| compound | functional | remark | formation energy [eV/atom] | measured |
|---|---|---|---|---|
| α-calcium hydride | PBE | doubtful: it includes the strain energy of another functional's geometry | -0.55 | formation enthalpy -186.2 kJ/mol (298 K) |